DFT results

- tetragonal pentatungsten trisilicide, Fuchs–Sondheimer p = 0, no grain-boundary scattering, averaged over orientations: r2SCAN + a Boltzmann size-effect model (remark: not checked against measurements; its bulk resistivity comes from a calculation that missed its lab check) square-wire resistivity at 295 K (5 nm wide) 78.8 μΩ cm, square-wire resistivity at 295 K (10 nm wide) 62.7 μΩ cm, square-wire resistivity at 295 K (20 nm wide) 54.9 μΩ cm, square-wire resistivity at 295 K (50 nm wide) 50.6 μΩ cm
- low-density amorphous InGaZnO₄ (4.75 g/cm³), O atom (bonded to 1 In, 1 Ga and 1 Zn; 2.80 Å from the defect) at an O vacancy holding one H (charge -1; as H on metal; the missing O was bonded to 2 In and 1 Ga; nearest metals Ga at 1.9 Å, In at 2.0 Å, In at 3.1 Å, Zn at 3.1 Å and In at 3.8 Å): HSE06 on r2SCAN geometries (remark: such values missed their lab check; a learned potential made the glass; it may ionize in a larger cell; metals trap two of the electrons, and in HSE06 such forms are almost never as stable as charge +1) quadrupole coupling C_Q of ¹⁷O 5.09 MHz
- amorphous Ga₂O₃ (a-Ga₂O₃), O atom (of a hydroxyl; neighbours Ga at 1.85 Å (which has 4 O), Ga at 2.10 Å (5 O); H at 0.978 Å; 0.98 Å from the defect) at interstitial H (charge -1; as a hydroxyl; nearest metals Ga at 2.4 Å, Ga at 2.6 Å, Ga at 2.7 Å, Ga at 2.8 Å and Ga at 2.9 Å): r2SCAN ΔSCF (remark: a learned potential made the glass; metals trap two of the electrons, and in HSE06 such forms are almost never as stable as charge +1; includes a lasting rearrangement of the glass; without the cell's charged background, about 0.2 eV higher per unit of positive charge) core-level O 1s binding-energy shift (relative to its element's mean in the defect-free film) 0.59 eV
- an isolated pair of neutral Ni and Br atoms, lowest electronic state found, positive if the Br end is positive: scalar-relativistic r2SCAN dipole moment (0.25 Å apart) 3.30 D, dipole moment (0.3 Å apart) 2.97 D, dipole moment (0.35 Å apart) 1.06 D, dipole moment (0.4 Å apart) 1.37 D, dipole moment (0.45 Å apart) 3.34 D, dipole moment (0.5 Å apart) 3.03 D
- the 180° domain wall on (31-40) in wurtzite GaN, an IDB* with a kink every 3½ cells, whose step moves those kinks, at +4% biaxial strain across the polar axis: HSE06 on r2SCAN+rVV10 geometries (remark: not checked against measurements) wall energy 271.6 mJ/m², barrier for the whole wall to move one step 116.6 mJ/m²
- alpha-quartz SiO2 (P3221), P on O's site, charge 0, spin 1/2, about C1 symmetry, nucleus: O with 2 Si at 1.62 Å, 2.99 Å from the atom with the most spin: HSE06 principal ¹⁷O hyperfine value (smallest in size) -0.19 MHz, principal ¹⁷O hyperfine value (middle in size) -0.40 MHz, principal ¹⁷O hyperfine value (largest in size) -10.5 MHz, core-polarization part of the isotropic ¹⁷O hyperfine coupling 2.50 MHz
- α-In₂Se₃/α-In₂Se₃ bilayer (top layer fourfold side down, bottom layer fourfold side up, stacking AcBbA BcCaB), under +2% biaxial strain, stacking listed bottom to top, anions in uppercase: LDA (remark: not checked against measurements; a layer's own planes slip at some shifts, so it may keep its form only by symmetry) interlayer spacing between the facing atomic planes 2.838 Å, electrostatic potential step (vacuum above minus below) 0.3 mV, interlayer shear mode of rigid layers 14.0 cm-1, interlayer breathing mode of rigid layers 23.0 cm-1, mean electrostatic potential at the upper layer's atoms minus the lower's -2.0 mV
- polar orthorhombic (Pca21) ZrO2 with Ga on 6.25% of the cation sites and Ta on 6.25% of the cation sites, stress-free, one quasi-random Zr28Ga2Ta2O64 cell: r2SCAN+rVV10 mean Bader charge of Ga 2.02 e, mean Bader charge of Zr 2.69 e, mean Bader charge of Ta 3.04 e, mean Bader charge of O -1.33 e
- free-standing (111)-cut slab of CaF₂-type CeO₂ (Fm-3m) containing 5 cation planes, H₂O uptake: 7 per 51 Å² per face: r2SCAN+rVV10 (remark: not checked against measurements) mean cation Bader charge in cation layer 1 (counted from the surface, mean of both faces) 2.41 e, mean cation Bader charge in cation layer 2 (counted from the surface, mean of both faces) 2.39 e, mean cation Bader charge in cation layer 3 (counted from the surface, mean of both faces) 2.39 e
- first transition state for Si-O bond cleavage by F⁻ in the SiO₂ cluster model Si(OH)F₂-OSiH₃ in water, 2 further explicit waters, etchant at 1 mol/L, associative path; at this point: Si-F forms: B3LYP-D4/C-PCM Si-O distance (bond to the leaving group) 1.606 Å, magnitude of the imaginary frequency 83 cm-1, Si-F distance (forming bond) 2.512 Å, angle between the forming bond and the bond to the leaving group 80 degrees
- isolated C⁰–Ca⁰ atom pair, for the lowest state found, signed by the polarity of the calcium end: scalar-relativistic r2SCAN dipole moment (0.8 Å apart) 2.11 D, dipole moment (0.9 Å apart) 3.45 D, dipole moment (1 Å apart) 4.60 D, dipole moment (1.1 Å apart) 5.45 D, dipole moment (1.2 Å apart) 5.98 D, dipole moment (1.3 Å apart) 6.33 D
- isolated Ti⁰–W⁰ atom pair, lowest electronic state found, relative to the separated-atom limit: scalar-relativistic r2SCAN (remark: not checked against measurements; r2SCAN's free Ti atom has a configuration that isn't the lowest in CCSD(T); lacks spin-orbit coupling, which matters here) interaction energy (1.6 Å apart) 1.520 eV, interaction energy (1.8 Å apart) -1.850 eV, interaction energy (2 Å apart) -2.492 eV
- Ir(acetylacetonato)3 on (111)-oriented Ir with predeposited Si at an areal density of 15.5 atoms/nm², 1.61 nm² cell, acac: acetylacetonate: optB88-vdW//rev-vdW-DF2 (remark: the same calculation in rev-vdW-DF2 missed its lab check on clean surfaces; it binds differently on the clean surface) change in adsorption energy from the clean surface (positive if weaker) 1.34 eV
- parallel bilayer of WSe2 with its upper layer shifted 5/12 of the cell's long diagonal from AbA AbA stacking, at -4% biaxial strain, sites lettered from the bottom, anions in capitals, AbA BcB is at 1/3: r2SCAN+rVV10 (remark: not checked against measurements) energy relative to AbA BcB stacking 6.73 meV per unit cell, interlayer spacing between the facing atomic planes 3.402 Å, electrostatic potential step (vacuum above minus below) -21.3 mV
- F-decorated O vacancy near the interface of amorphous HfO₂ on amorphous In₂O₃, 6.5 Å deep in a-In₂O₃, measured from interface 1: r²SCAN (remark: one site in one model; a lower structure may be missing; not checked against measurements) passivation reaction energy (negative if exothermic) exchanging atoms with F2 molecules (Fermi level at mid-gap of amorphous In2O3) -3.98 eV, passivation reaction energy (negative if exothermic) from HF, releasing 1/2 H2 (Fermi level at mid-gap of amorphous In2O3) -1.16 eV
- removal of one neutral fluorine atom from CHFClBr⁺ in vacuum to leave CHClBr⁺: ωB97M-V//ωB97X-D3(BJ) (remark: not checked against measurements) dissociation energy at 0 K 2.08 eV
- amorphous GaZnO_x (Ga/Zn = 2/1), Zn atom (neighbours O at 1.92, 1.94, 1.98 and 2.08 Å; nearest metal Ga at 2.90 Å; 6.51 Å from the defect) at an O vacancy holding one H (charge 0; as H on metal; the missing O was bonded to 2 Ga and 1 Zn; nearest metals Zn at 1.6 Å, Ga at 1.9 Å, Ga at 2.2 Å, Zn at 3.3 Å and Zn at 3.6 Å): HSE06 on r2SCAN geometries (remark: a learned potential made the glass; this form is never the stable one in HSE06) net s spin on the atom (in its PAW sphere) 0.002 electrons, net p spin on the atom (in its PAW sphere) 0.002 electrons, net d spin on the atom (in its PAW sphere) 0.001 electrons
- Ti replacing one Ni atom at a depth of 3.8 Å in Ni-terminated δ-Ni₂Si(100), b < a < c setting: rev-vdW-DF2 height of Ti above the clean surface's top atoms -3.49 Å, displacement of Ti from the lattice site 0.30 Å, distance from Ti to the nearest Si 2.46 Å, distance from Ti to the nearest Ni 2.51 Å, Bader charge of Ti 1.19 e, largest displacement of a host atom 0.47 Å
- Mo(111)/Pca2_1-Hf₀.₅Zr₀.₅O₂(111)/Mo(111) junction in short circuit, 6 cation planes thick, ordered alloy, bcc Mo strained to fit the film, abrupt single-domain model, polarization counted from cubic fluorite, at the interface that the polarization points toward: r2SCAN+rVV10 (remark: not checked against measurements; the electrode is strained by up to 7.2%) areal density of contacts from the film's Zr to the electrode's Mo 15.5 per nm², shortest length of contacts from the film's Zr to the electrode's Mo 3.12 Å, mean length of contacts from the film's Zr to the electrode's Mo 3.52 Å
- hydroxylated α-Al₂O₃(0001) (15.3 bridging OH/nm²), C atom (in C3H8HfN; bonded to 2 H, N and C) of the adsorbed product of the step O-H* + (O)2Hf(NEtMe)2* → (O)3Hf(NEtMe)* + HNEtMe (earlier: Hf(NEtMe)4 binds at O-H and loses NEtMe as HNEtMe, then the grafted group loses NEtMe as HNEtMe to another O-H), adsorbate coverage of 0.73 per nm²: r2SCAN+rVV10 (remark: the product may have lower forms) bond length C-H 1.10 Å, bond length C-N 1.45 Å, bond length C-C 1.52 Å, height above the adsorbate-free surface's top heavy atom 3.9 Å
- a-Al₂O₃-coated a-InGa₃Zn₂O₈, O atom (bonded to 2 Ga at 1.88 to 1.89 Å and 1 In at 2.07 Å; 1.1 Å into the amorphous InGa3Zn2O8 from the interface) in a stack: HSE06 (remark: one small model of the interface) intrinsic-atomic-orbital (IAO) charge of O (ground state) -0.81 e
- ZnO (zinc(II) oxide), Mn_Zn defect, charge +1, spin 2, about Cs symmetry, nucleus: Zn with 4 O at 1.95 to 2.00 Å, 3.28 Å from the atom with the most spin: HSE06 (remark: the isotropic part lacks core polarization) principal ⁶⁷Zn hyperfine value (smallest in size) 0.96 MHz, principal ⁶⁷Zn hyperfine value (middle in size) 1.08 MHz, principal ⁶⁷Zn hyperfine value (largest in size) 1.56 MHz
- bare tungsten(110), reaction Si2Cl6 → Si(SiCl3)Cl2* + Cl* at a full inhibitor layer of butanethiol (bound by BuSH → C4H9* + S* + ½ H2; 2.7 per nm²), 1.48 nm² surface unit cell: optB88-vdW//r2SCAN+rVV10 (remark: not checked against measurements) reaction energy (from the separated reactants to the adsorbed products) -0.52 eV
- SiO₂ on (001) silicon (model 2), O atom (bonded to 2 Si at 1.62 to 1.64 Å with an angle of 145°; 4.3 Å from the defect's centre; 0.9 Å into the amorphous SiO2 from the interface) at an O vacancy (charge 0; 0.9 Å into the Si from the interface) in a stack: r2SCAN ΔSCF on HSE06 geometries (remark: atoms' shifts narrowly missed their lab check; one small model of the interface) core-level O 1s binding-energy shift (relative to the same atom without the defect) 0.03 eV